First-principles data

crystal, symmetry, method, energy by which the lowest direct gap exceeds the band gap with the DD-r2SCANH functional [eV]
CdGa2SiN4, "I-42m, no. 121", DD-r2SCANH with spin-orbit coupling, 0.40
Sr6GaN5, "P6_3/mcm, no. 193", DD-r2SCANH with spin-orbit coupling, 0.00
MgSnO3, "R32, no. 155", DD-r2SCANH with spin-orbit coupling, 0.08
ZnAl2Se2S2, "C2, no. 5", DD-r2SCANH with spin-orbit coupling, 0.05